Formula	Symmetry	Functional	Fully quasi-harmonic mean linear thermal expansivity at T = 300 K computed with r2SCAN [ppm/K]	Percentage of the positive CTE contribution offset by negative-Grüneisen modes at 300 K (r2SCAN) [%]
Sc$_4$C$_3$	I$\bar{4}$3d	r2SCAN	9.3	0.00